Formula, Case, Method, Remark, Result
amorphous SiO2 with 4.1 OH per 100 Å² of surface, "reaction O-H* + Ru(dmpd)2 → O-Ru(dmpd)* + Hdmpd (Ru(dmpd)2 = bis(2,4-dimethylpentadienyl)ruthenium) at a full inhibitor layer of acetic acid (bound by AcOH + OH* → C2H3O2* + H2O; 3.4 per nm²), 1.45 nm² periodic slab model", HSE06-D3(BJ)//r2SCAN+rVV10, "not checked against measurements; from a constrained structure, not a true saddle; one patch of a glass that a learned potential made; the slab has a lower form", "transition-state energy relative to the separated reactants 0.99 eV; ΔE‡ (from the adsorbed state) 1.80 eV; shift of the transition-state energy by the inhibitor, inhibited less uninhibited surface, each at its best site 0.81 eV"
bare (0001) face of ruthenium, "reaction HfI4 → HfI3* + I* at a full inhibitor layer of pyridine (bound by pyridine → pyridine*; 2.5 per nm²), less one molecule per cell,, 1.57 nm² periodic slab model", r2SCAN+rVV10, "not checked against measurements; other bonds change too; the inhibitors move aside, over an unknown barrier", "transition-state energy relative to the separated reactants -3.86 eV; ΔE‡ (from the adsorbed state) 0.18 eV; shift of the transition-state energy by the inhibitor, inhibited less uninhibited surface, each at its best site 1.72 eV; adsorbed-product state energy with respect to the isolated reactants -3.97 eV"
β-Si3N4(0001) surface terminated with 6.0 OH nm⁻² and 6.0 NH nm⁻², "reaction O-[C3H9Si]* + Hf(NMe2)4 → O-Hf(NMe2)3* + [C3H9Si]NMe2 (Hf(NMe2)4 = tetrakis(dimethylamido)hafnium) at a full inhibitor layer of (dimethylamino)trimethylsilane (bound by SiMe3(NMe2) + H* → SiC3H9* + C2H7N; 2.0 per nm²), 1.50 nm² periodic slab model", optB88-vdW//r2SCAN+rVV10, "not checked against measurements; from a constrained structure, not a true saddle; the slab has a lower form", transition-state energy relative to the separated reactants 1.66 eV; ΔE‡ (from the adsorbed state) 2.38 eV
amorphous Al2O3 with 7.2 OH per nm², "reaction triazole → C2H2N3* + H* (by N-H scission; triazole = 1,2,4-triazole), 1.11 nm² cell", optB88-vdW//r2SCAN+rVV10, r2SCAN+rVV10 missed its lab check on barriers; one patch of a glass that a learned potential made; other bonds change too; the slab has a lower form, transition-state energy relative to the separated reactants -0.71 eV
unpassivated a-HfO2 slab without adsorbates, "reaction [C2H6N]* + MoO2Cl2 → Cl* + [C2H6N]MoO2Cl at a full inhibitor layer of (dimethylamino)trimethylsilane (bound by SiMe3(NMe2) → SiC3H9* + C2H6N*; 0.8 per nm²), 1.19 nm² periodic slab model", HSE06-D3(BJ)//r2SCAN+rVV10, "not checked against measurements; from a constrained structure, not a true saddle; one patch of a glass that a learned potential made", transition-state energy relative to the separated reactants -0.47 eV; ΔE‡ (from the adsorbed state) 1.31 eV